Simulation summary

transition-state theory on optB88-vdW//r2SCAN+rVV10 gives bis(ethylcyclopentadienyl)ruthenium adsorbed on a full inhibitor layer of butanoic acid (bound by nPrCOOH + OH* → C4H7O2* + H2O; 3.4 per nm²) on non-crystalline SiO₂ with 4.1 surface OH groups per square nanometer (cell footprint 1.45 nm², gas pressure set to 10 Pa) (remark: not checked against measurements; one patch of a glass that a learned potential made; the slab has a lower form; with estimated vibrations) a log10 of the equilibrium fractional coverage by the intact molecule, ignoring reactions (250 °C) of -4.0.

transition-state theory on r2SCAN+rVV10 gives dichlorobis(cyclopentadienyl)hafnium adsorbed on a full inhibitor layer of (dimethylamino)trimethylsilane (bound by SiMe3(NMe2) → SiC5H14N* + ½ H2; 1.9 per nm²) on pristine Ru(0001) (cell footprint 1.57 nm², gas pressure set to 10 Pa) (remark: not checked against measurements; with estimated vibrations) a log10 of the equilibrium fractional coverage by the intact molecule, ignoring reactions (250 °C) of -9.1.

transition-state theory on HSE06-D3(BJ)//r2SCAN+rVV10 predicts that 1,2-ethanedithiol adsorbed on amorphous Si3N4 with 4.3 NH2 and 4.3 NH per nm² (1.16 nm² cell, gas at 10 Pa) (remark: not checked against measurements; one patch of a glass that a learned potential made; the slab has a lower form) has a log10 of the equilibrium fractional coverage by the intact molecule, ignoring reactions (250 °C) of -4.3.